Computed values

* TiN(100)/K2PdCl6(100): r2SCAN+rVV10 minimum atom–atom distance between film and substrate 2.40 angstrom, interface dipole (ID) -2.12 eV